DFT results

CrPd3Au (C2/c, no. 15), (001) surface, slab thickness = 9.0 Å
functional: DFT-PBEsol
remark: not the ground state
density of states N(E) averaged over approximately EF ± 0.2 eV: 1.120 states/eV per atom
spin polarisation of the electronic states near the Fermi level: 59.55 %
largest atomic spin magnetic moment: 3.450 μ_B